DFT results

| crystal | method | remark | energy of the substitutional H above the most stable state of H there [eV] | energy of the interstitial H above the most stable state of H there [eV] |
|---|---|---|---|---|
| H migration along the fcc Ag Σ11 (113)[1-10] symmetric tilt GB | RPBE | the same calculation in r2SCAN missed its lab check | 0.45 | 0.00 |